Q: What does MACE-MPA-0 (machine-learned potential) give for rhombohedral ZnMg₃Ge₂O₈ (space group R3̄m, rhombohedral)?
A: The bulk modulus is 158 GPa.

Q: What does PBE give for wurtzite MgO (space group P63mc) (+2% biaxial strain in the (10-10) plane)?
A: The static permittivity is 6.2.
As measured, unstrained MgO (Fm-3m) has a static permittivity of 9.65.